| Compound | Space group | Case | Method | Remark | Result |
|---|---|---|---|---|---|
| monoclinic HfO₂ | - | yttrium atom occupying a hafnium lattice site (Y_{Hf}), defect charge -1, concentration 1e20 cm⁻³, carrier-phonon scattering not included | r²SCAN + T-matrix and Boltzmann transport | this method missed its lab check on dopants that give free carriers; the defect's scattering is probably a little low; the host's anharmonic force constants fit less well than usual | mean phonon-defect scattering rate (1.5 THz) 0.75 ns⁻¹; mean phonon-defect scattering rate (2 THz) 2.1 ns⁻¹; mean phonon-defect scattering rate (3 THz) 12 ns⁻¹; mean phonon-defect scattering rate (4 THz) 44 ns⁻¹; mean phonon-defect scattering rate (6 THz) 51 ns⁻¹; mean phonon-defect scattering rate (8 THz) 86 ns⁻¹ |
| 3C-SiC | - | interstitial zinc atom (Znᵢ), defect charge +2, concentration 1e20 cm⁻³, carrier-phonon scattering not included | r²SCAN + T-matrix and Boltzmann transport | this method missed its lab check on dopants that give free carriers; the defect's scattering is probably a little low | mean phonon-defect scattering rate (2 THz) 0.59 ns⁻¹; mean phonon-defect scattering rate (3 THz) 4.6 ns⁻¹; mean phonon-defect scattering rate (4 THz) 35 ns⁻¹; mean phonon-defect scattering rate (6 THz) 260 ns⁻¹; mean phonon-defect scattering rate (8 THz) 91 ns⁻¹; mean phonon-defect scattering rate (12 THz) 130 ns⁻¹ |
| α-Ga₂O₃ | R3̄c, no. 167 | phosphorus atom occupying a gallium lattice site (P_{Ga}), neutral charge state, defect density 1×10²⁰ cm⁻³ | PBEsol (partly with r²SCAN force constants) + T-matrix and Boltzmann transport | the same calculation in r2SCAN missed its lab check | mean phonon-defect scattering rate (1.5 THz) 1.5 ns⁻¹; mean phonon-defect scattering rate (2 THz) 5.2 ns⁻¹; mean phonon-defect scattering rate (3 THz) 63 ns⁻¹; mean phonon-defect scattering rate (4 THz) 84 ns⁻¹; mean phonon-defect scattering rate (6 THz) 93 ns⁻¹; mean phonon-defect scattering rate (8 THz) 110 ns⁻¹ |
| BN | F4̄3m, no. 216 | interstitial silicon atom (Siᵢ), neutral charge state, defect density 1×10²⁰ cm⁻³ | PBEsol (partly with r²SCAN force constants) + T-matrix and Boltzmann transport | the same calculation in r2SCAN missed its lab check; from a small supercell, whose images affect the defect strongly | mean phonon-defect scattering rate (3 THz) 11 ns⁻¹; mean phonon-defect scattering rate (4 THz) 76 ns⁻¹; mean phonon-defect scattering rate (6 THz) 340 ns⁻¹; mean phonon-defect scattering rate (8 THz) 120 ns⁻¹; mean phonon-defect scattering rate (12 THz) 290 ns⁻¹; mean phonon-defect scattering rate (16 THz) 230 ns⁻¹ |
| rock-salt MgO | - | iron atom occupying a magnesium lattice site (Fe_{Mg}), defect density 1e20 cm-3, +1 charge state, 5 unpaired spins, electron-phonon scattering not included | HSE06 (partly with r²SCAN force constants) + T-matrix and Boltzmann transport | the same calculation in r2SCAN missed its lab check on dopants that give free carriers; the defect's scattering is probably a little low; leaves out scattering by the defect's spin or reorientation | mean phonon-defect scattering rate (2 THz) 0.16 ns⁻¹; mean phonon-defect scattering rate (3 THz) 0.93 ns⁻¹; mean phonon-defect scattering rate (4 THz) 4.6 ns⁻¹; mean phonon-defect scattering rate (6 THz) 120 ns⁻¹; mean phonon-defect scattering rate (8 THz) 55 ns⁻¹; mean phonon-defect scattering rate (12 THz) 85 ns⁻¹ |
| argutite (GeO₂) | - | phosphorus atom occupying a germanium lattice site (P_{Ge}), defect charge +1, concentration 1e20 cm⁻³, carrier-phonon scattering not included | HSE06 (partly with r²SCAN force constants) + T-matrix and Boltzmann transport | the same calculation in r2SCAN missed its lab check on dopants that give free carriers; the defect's scattering is probably a little low | mean phonon-defect scattering rate (1.5 THz) 0.16 ns⁻¹; mean phonon-defect scattering rate (2 THz) 0.53 ns⁻¹; mean phonon-defect scattering rate (3 THz) 3.2 ns⁻¹; mean phonon-defect scattering rate (4 THz) 14 ns⁻¹; mean phonon-defect scattering rate (6 THz) 62 ns⁻¹; mean phonon-defect scattering rate (8 THz) 86 ns⁻¹ |
| cubic InAs | F4̄3m, no. 216 | arsenic monovacancy (V_As), defect charge +1, concentration 1e20 cm⁻³, carrier-phonon scattering not included | r²SCAN + T-matrix and Boltzmann transport | this method missed its lab check on dopants that give free carriers; the defect's scattering is probably a little low; the host's gap nearly or wholly closes in this functional; a lower structure may have been missed; this charge state may not be the stable one | mean phonon-defect scattering rate (0.5 THz) 0.76 ns⁻¹; mean phonon-defect scattering rate (1 THz) 76 ns⁻¹; mean phonon-defect scattering rate (1.5 THz) 60 ns⁻¹; mean phonon-defect scattering rate (2 THz) 74 ns⁻¹ |
| diamond cubic Si | - | interstitial potassium atom (Kᵢ), defect charge +1, concentration 1e20 cm⁻³, carrier-phonon scattering not included | PBEsol (partly with r²SCAN force constants) + T-matrix and Boltzmann transport | the same calculation in r2SCAN missed its lab check on dopants that give free carriers | mean phonon-defect scattering rate (1 THz) 0.13 ns⁻¹; mean phonon-defect scattering rate (1.5 THz) 0.80 ns⁻¹; mean phonon-defect scattering rate (2 THz) 3.3 ns⁻¹; mean phonon-defect scattering rate (3 THz) 56 ns⁻¹; mean phonon-defect scattering rate (4 THz) 110 ns⁻¹; mean phonon-defect scattering rate (6 THz) 190 ns⁻¹ |
| cubic In₂O₃ | - | carbon atom occupying an oxygen lattice site (C_{O}), q = +4, C relaxed off-site to a vacancy–interstitial-like geometry, no electron–phonon scattering, defect density 1e20 cm⁻³ | r²SCAN + T-matrix and Boltzmann transport | this method missed its lab check on dopants that give free carriers; the defect's scattering is probably a little low; the change in the bonds probably reaches beyond the atoms calculated; rough, as an atom is too loosely held to be harmonic | mean phonon-defect scattering rate (0.5 THz) 0.33 ns⁻¹; mean phonon-defect scattering rate (1 THz) 5.5 ns⁻¹; mean phonon-defect scattering rate (1.5 THz) 31 ns⁻¹; mean phonon-defect scattering rate (2 THz) 110 ns⁻¹; mean phonon-defect scattering rate (3 THz) 170 ns⁻¹; mean phonon-defect scattering rate (4 THz) 150 ns⁻¹ |
| rutile SnO2 | P42/mnm | F on O's site, charge +1, no free-carrier scattering, 1e20 defects/cm³ | PBEsol (partly with r²SCAN force constants) + T-matrix and Boltzmann transport | the same calculation in r2SCAN missed its lab check on dopants that give free carriers; the defect's scattering is probably a little low | mean phonon-defect scattering rate (1.5 THz) 0.24 ns⁻¹; mean phonon-defect scattering rate (2 THz) 1.1 ns⁻¹; mean phonon-defect scattering rate (3 THz) 16 ns⁻¹; mean phonon-defect scattering rate (4 THz) 11 ns⁻¹; mean phonon-defect scattering rate (6 THz) 38 ns⁻¹; mean phonon-defect scattering rate (8 THz) 39 ns⁻¹ |
| α-Al₂O₃ | - | nickel atom occupying an aluminum lattice site (Ni_{Al}), defect charge +1, concentration 1e20 cm⁻³, carrier-phonon scattering not included | PBEsol (partly with r²SCAN force constants) + T-matrix and Boltzmann transport | the same calculation in r2SCAN missed its lab check on dopants that give free carriers; the defect's scattering is probably a little low | mean phonon-defect scattering rate (2 THz) 0.25 ns⁻¹; mean phonon-defect scattering rate (3 THz) 1.4 ns⁻¹; mean phonon-defect scattering rate (4 THz) 5.4 ns⁻¹; mean phonon-defect scattering rate (6 THz) 45 ns⁻¹; mean phonon-defect scattering rate (8 THz) 60 ns⁻¹; mean phonon-defect scattering rate (12 THz) 72 ns⁻¹ |
| zinc-blende GaSb | - | phosphorus atom occupying an antimony lattice site (P_{Sb}), neutral charge state, defect density 1×10²⁰ cm⁻³ | PBEsol (partly with r²SCAN force constants) + T-matrix and Boltzmann transport | the same calculation in r2SCAN missed its lab check; the host's gap nearly or wholly closes in this functional | mean phonon-defect scattering rate (0.5 THz) 0.045 ns⁻¹; mean phonon-defect scattering rate (1 THz) 1.1 ns⁻¹; mean phonon-defect scattering rate (1.5 THz) 18 ns⁻¹; mean phonon-defect scattering rate (2 THz) 50 ns⁻¹; mean phonon-defect scattering rate (3 THz) 15 ns⁻¹ |
| c-BAs | - | sulfur atom occupying an arsenic lattice site (S_{As}), defect charge +1, concentration 1e20 cm⁻³, carrier-phonon scattering not included | r²SCAN + T-matrix and Boltzmann transport | this method missed its lab check on dopants that give free carriers | mean phonon-defect scattering rate (1.5 THz) 0.082 ns⁻¹; mean phonon-defect scattering rate (2 THz) 0.25 ns⁻¹; mean phonon-defect scattering rate (3 THz) 1.3 ns⁻¹; mean phonon-defect scattering rate (4 THz) 5.1 ns⁻¹; mean phonon-defect scattering rate (6 THz) 35 ns⁻¹; mean phonon-defect scattering rate (8 THz) 53 ns⁻¹ |
| C | Fd-3m | Se on C's site, neutral, 1e20 defects/cm³ | HSE06 (partly with r²SCAN force constants) + T-matrix and Boltzmann transport | the same calculation in r2SCAN missed its lab check; from a small supercell, whose images affect the defect strongly; rough, as an atom is too loosely held to be harmonic; rough, as it relaxed to another structure than r2SCAN's; that move may be an artifact of one k-point; rough, as its distortion may be an artifact of one k-point | mean phonon-defect scattering rate (4 THz) 19 ns⁻¹; mean phonon-defect scattering rate (6 THz) 94 ns⁻¹; mean phonon-defect scattering rate (8 THz) 320 ns⁻¹; mean phonon-defect scattering rate (12 THz) 200 ns⁻¹; mean phonon-defect scattering rate (16 THz) 180 ns⁻¹; mean phonon-defect scattering rate (24 THz) 170 ns⁻¹ |
| wurtzite ZnO | - | gold atom occupying a zinc lattice site (Au_{Zn}), off-centre Au configuration, q = -1, n_def = 1 × 10^20 cm^-3, phonon–electron scattering omitted | r²SCAN + T-matrix and Boltzmann transport | this method missed its lab check on dopants that give free carriers; the defect's scattering is probably a little low | mean phonon-defect scattering rate (1.5 THz) 110 ns⁻¹; mean phonon-defect scattering rate (2 THz) 120 ns⁻¹; mean phonon-defect scattering rate (3 THz) 70 ns⁻¹; mean phonon-defect scattering rate (4 THz) 67 ns⁻¹ |
| cubic AlAs | - | carbon atom occupying an aluminum lattice site (C_{Al}), defect charge -1, concentration 1e20 cm⁻³, carrier-phonon scattering not included | HSE06 (partly with r²SCAN force constants) + T-matrix and Boltzmann transport | the same calculation in r2SCAN missed its lab check on dopants that give free carriers; the defect's scattering is probably a little low; from a small supercell, whose images affect the defect strongly; the force constants are rough | mean phonon-defect scattering rate (0.5 THz) 0.046 ns⁻¹; mean phonon-defect scattering rate (1 THz) 0.83 ns⁻¹; mean phonon-defect scattering rate (1.5 THz) 5.3 ns⁻¹; mean phonon-defect scattering rate (2 THz) 22 ns⁻¹; mean phonon-defect scattering rate (3 THz) 35 ns⁻¹; mean phonon-defect scattering rate (4 THz) 31 ns⁻¹ |
| zinc-blende GaAs | F-43m | Be on Ga's site, charge -1, no free-carrier scattering, 1e20 defects/cm³ | HSE06 (partly with r²SCAN force constants) + T-matrix and Boltzmann transport | the same calculation in r2SCAN missed its lab check on dopants that give free carriers; the defect's scattering is probably a little low | mean phonon-defect scattering rate (0.5 THz) 0.0090 ns⁻¹; mean phonon-defect scattering rate (1 THz) 0.16 ns⁻¹; mean phonon-defect scattering rate (1.5 THz) 1.1 ns⁻¹; mean phonon-defect scattering rate (2 THz) 6.8 ns⁻¹; mean phonon-defect scattering rate (3 THz) 56 ns⁻¹; mean phonon-defect scattering rate (4 THz) 48 ns⁻¹ |
| cubic AlP | - | germanium atom occupying a phosphorus lattice site (Ge_{P}), defect charge -1, concentration 1e20 cm⁻³, carrier-phonon scattering not included | HSE06 (partly with r²SCAN force constants) + T-matrix and Boltzmann transport | the same calculation in r2SCAN missed its lab check on dopants that give free carriers; the defect's scattering is probably a little low | mean phonon-defect scattering rate (1 THz) 0.11 ns⁻¹; mean phonon-defect scattering rate (1.5 THz) 0.78 ns⁻¹; mean phonon-defect scattering rate (2 THz) 4.3 ns⁻¹; mean phonon-defect scattering rate (3 THz) 150 ns⁻¹; mean phonon-defect scattering rate (4 THz) 84 ns⁻¹; mean phonon-defect scattering rate (6 THz) 66 ns⁻¹ |
| ZnInGaO₄ | R3m, no. 160 | aluminum atom occupying an indium lattice site (Al_{In}), ordered structure, neutral charge state, defect concentration 1×10²⁰ cm⁻³ | r²SCAN + T-matrix and Boltzmann transport | this method missed its lab check; the real, disordered material conducts heat much less well | mean phonon-defect scattering rate (0.5 THz) 0.013 ns⁻¹; mean phonon-defect scattering rate (1 THz) 0.20 ns⁻¹; mean phonon-defect scattering rate (1.5 THz) 1.0 ns⁻¹; mean phonon-defect scattering rate (2 THz) 2.2 ns⁻¹; mean phonon-defect scattering rate (3 THz) 20 ns⁻¹; mean phonon-defect scattering rate (4 THz) 36 ns⁻¹ |
| beta-Si₃N₄ | P6₃/m, no. 176 | indium atom occupying a silicon lattice site (In_{Si}), q = -3, In relaxed off-site to a vacancy–interstitial-like geometry, no electron–phonon scattering, defect density 1e20 cm⁻³ | PBEsol (partly with r²SCAN force constants) + T-matrix and Boltzmann transport | the same calculation in r2SCAN missed its lab check on dopants that give free carriers; the defect's scattering is probably a little low; this method makes the pure crystal's conductivity far too high | mean phonon-defect scattering rate (2 THz) 7.8 ns⁻¹; mean phonon-defect scattering rate (3 THz) 180 ns⁻¹; mean phonon-defect scattering rate (4 THz) 85 ns⁻¹; mean phonon-defect scattering rate (6 THz) 180 ns⁻¹; mean phonon-defect scattering rate (8 THz) 240 ns⁻¹; mean phonon-defect scattering rate (12 THz) 210 ns⁻¹ |
| wurtzite GaN | P6₃mc, no. 186 | magnesium atom occupying a gallium lattice site (Mg_{Ga}), defect charge -1, concentration 1e20 cm⁻³, carrier-phonon scattering not included | HSE06 (partly with r²SCAN force constants) + T-matrix and Boltzmann transport | the same calculation in r2SCAN missed its lab check on dopants that give free carriers; the defect's scattering is probably a little low | mean phonon-defect scattering rate (1 THz) 0.035 ns⁻¹; mean phonon-defect scattering rate (1.5 THz) 0.17 ns⁻¹; mean phonon-defect scattering rate (2 THz) 0.51 ns⁻¹; mean phonon-defect scattering rate (3 THz) 2.4 ns⁻¹; mean phonon-defect scattering rate (4 THz) 7.5 ns⁻¹; mean phonon-defect scattering rate (6 THz) 33 ns⁻¹ |
| c-BP | - | tin atom occupying a phosphorus lattice site (Sn_{P}), defect charge -1, concentration 1e20 cm⁻³, carrier-phonon scattering not included | r²SCAN + T-matrix and Boltzmann transport | this method missed its lab check on dopants that give free carriers | mean phonon-defect scattering rate (1.5 THz) 0.35 ns⁻¹; mean phonon-defect scattering rate (2 THz) 1.4 ns⁻¹; mean phonon-defect scattering rate (3 THz) 15 ns⁻¹; mean phonon-defect scattering rate (4 THz) 290 ns⁻¹; mean phonon-defect scattering rate (6 THz) 94 ns⁻¹; mean phonon-defect scattering rate (8 THz) 88 ns⁻¹ |
| zinc-blende AlSb | - | copper atom occupying an aluminum lattice site (Cu_{Al}), defect charge -2, concentration 1e20 cm⁻³, carrier-phonon scattering not included | r²SCAN + T-matrix and Boltzmann transport | this method missed its lab check on dopants that give free carriers; the defect's scattering is probably a little low | mean phonon-defect scattering rate (0.5 THz) 0.022 ns⁻¹; mean phonon-defect scattering rate (1 THz) 0.60 ns⁻¹; mean phonon-defect scattering rate (1.5 THz) 14 ns⁻¹; mean phonon-defect scattering rate (2 THz) 42 ns⁻¹; mean phonon-defect scattering rate (3 THz) 36 ns⁻¹ |
| 3C-GaP | - | interstitial oxygen atom (Oᵢ), defect charge -2, concentration 1e20 cm⁻³, carrier-phonon scattering not included | PBEsol (partly with r²SCAN force constants) + T-matrix and Boltzmann transport | the same calculation in r2SCAN missed its lab check on dopants that give free carriers; the defect's scattering is probably a little low | mean phonon-defect scattering rate (0.5 THz) 0.029 ns⁻¹; mean phonon-defect scattering rate (1 THz) 0.54 ns⁻¹; mean phonon-defect scattering rate (1.5 THz) 4.0 ns⁻¹; mean phonon-defect scattering rate (2 THz) 32 ns⁻¹; mean phonon-defect scattering rate (3 THz) 86 ns⁻¹ |
| wurtzite AlN | - | molybdenum atom occupying an aluminum lattice site (Mo_{Al}), defect density 1e20 cm-3, +1 charge state, 2 unpaired spins, electron-phonon scattering not included | PBEsol (partly with r²SCAN force constants) + T-matrix and Boltzmann transport | the same calculation in r2SCAN missed its lab check on dopants that give free carriers; the defect's scattering is probably a little low; leaves out scattering by the defect's spin or reorientation | mean phonon-defect scattering rate (2 THz) 3.5 ns⁻¹; mean phonon-defect scattering rate (3 THz) 220 ns⁻¹; mean phonon-defect scattering rate (4 THz) 150 ns⁻¹; mean phonon-defect scattering rate (6 THz) 99 ns⁻¹; mean phonon-defect scattering rate (8 THz) 91 ns⁻¹; mean phonon-defect scattering rate (12 THz) 81 ns⁻¹ |
| zinc-blende GeSi | - | beryllium atom occupying a silicon lattice site (Be_{Si}), ordered host, 1×10²⁰ defects per cm³ in charge state -2, excluding free-carrier scattering | HSE06 (partly with r²SCAN force constants) + T-matrix and Boltzmann transport | the same calculation in r2SCAN missed its lab check on dopants that give free carriers; the change in the bonds probably reaches beyond the atoms calculated; the real, disordered material conducts heat much less well | mean phonon-defect scattering rate (0.5 THz) 0.0040 ns⁻¹; mean phonon-defect scattering rate (1 THz) 0.063 ns⁻¹; mean phonon-defect scattering rate (1.5 THz) 0.34 ns⁻¹; mean phonon-defect scattering rate (2 THz) 1.4 ns⁻¹; mean phonon-defect scattering rate (3 THz) 17 ns⁻¹; mean phonon-defect scattering rate (4 THz) 15 ns⁻¹ |